Calculated properties

PBEsol predicts that Si: the Si(001) surface with 1 B and 3 Ge added, and 1 Si removed, structure af104d has an energy referenced to the starting point of -1.71 eV.